Simulation summary

singly coordinated O with a dangling bond, bonded to one Ge, near the GeO2/Ge(001) interface, interface model 2, depth in a-GeO2 = 4.3 Å, relative to interface 2 by HSE (remark: one site in one model; one charge is only metastable; this method missed its lab check) -> transition level above valence band of Ge (0/-1) -1.03 eV, transition level below conduction band of Ge (0/-1) 1.69 eV, transition level above valence band of amorphous GeO2 (0/-1) 2.28 eV, transition level below conduction band of amorphous GeO2 (0/-1) 2.90 eV
a Ge dangling bond (backed by two Ge and one O) with P in place of the Ge near the interface of HfO2 on Ge(001), 0.3 Å into the Ge from interface 2, the lower (001) face of Ge against HfO2 by TASK (remark: one site in one model; includes a wider rearrangement of the stack; the same calculation in HSE06 missed its lab check) -> transition level above valence band of Ge (0/-2) 0.52 eV
Ge dangling bond (backed by two Ge and one O) with P in place of the Ge near the interface of SiO2 on Ge(001), 0.6 Å deep in Ge, measured from interface 1 by TASK (remark: one site in one model; one charge is only metastable; the same calculation in HSE06 missed its lab check) -> transition level above valence band of Ge (+2/0) -1.38 eV
Ge3≡Ge• center with its central Ge replaced by N near the interface between Al2O3 and Ge(001), interface 1 (Al2O3 on the upper Ge(001) face), 0.3 Å into the Ge by HISS (remark: one site in one model; the same calculation in HSE06 missed its lab check) -> transition level above valence band of Ge (0/-1) 0.91 eV